Q: What does r2SCAN give for recoil-free γ-ray resonance absorption by tin-119 in Ca4TiSn3Si4O20 (P-1, triclinic)?
A: The ⟨δ⟩ relative to CaSnO3 or SnO2 is -0.01 mm/s.